First-principles data

| formula | space group | system | method | remark | result |
|---|---|---|---|---|---|
| monoclinic Al2AsGa3P4 | #8 | (010) slab, 3.9 Å thin film | PBE | doubtful: it includes the strain energy of another functional's geometry | E_surf 0.63 J/m2 |
| cubic MoNiSi | #216 | Cu_Ni defect, 1 of 8 replaced | PBE | - | lattice constant a 5.614 angstrom; mean distance between the dopant and its 8 nearest neighbours 2.462 angstrom; atomic volume change ΔΩ/Ω0 0.512 % |
| PdNiSi2 | Pmn21 | (010) surface, 5.3 Å film | AM05 | - | electron work function 4.79 eV |
| monoclinic Al2Ga2Sr | #12 | - | PBEsol | - | average volume per atom 21.4 A^3/atom |
| rock-salt NaCl | Fm-3m | neutral Cl vacancy, 32-atom cell, Na-rich | LDA | doubtful: it includes the strain energy of another functional's geometry | formation enthalpy 0.86 eV |
| body-centered cubic Ta | - | (110) slab, 7.0 Å thin film | MS2 | - | density of states within about 0.2 eV of the Fermi energy 1.262 states/eV per atom |
| hexagonal Mo3S8Ta | #187 | - | PBE+D3(BJ) | - | density of states within about 0.4 eV of the Fermi energy 0.174 states/eV per atom |
| IrPt2NiAl4 | Pmm2 | - | r2SCAN | - | density of states within about 0.4 eV of the Fermi energy 0.344 states/eV per atom |
| MgZn5Te6 | P1 | I substituting for Te (site 6 of 6), 1 in 12 | SevenNet-0 (machine-learned potential) | - | substitution energy E_sub -0.22 eV |
| monoclinic AlN2OTa | #9 | (010) slab, 9.2 Å thin film | MACE-MPA-0+D3(BJ) (machine-learned potential) | - | E_surf 1.61 J/m2 |
| cubic ordered AlAs0.75P0.25 | #215 | Pb_Al defect, 1 of 16 replaced | r²SCAN+D3(BJ) | doubtful: it includes the strain energy of another functional's geometry | substitution energy E_sub 2.41 eV |
| cubic FeTa | #221 | - | LDA | - | density of states within about 0.4 eV of the Fermi energy 0.792 states/eV per atom; spin polarisation of the electronic states near the Fermi level 54.36 %; largest atomic spin magnetic moment 1.142 Bohr magnetons |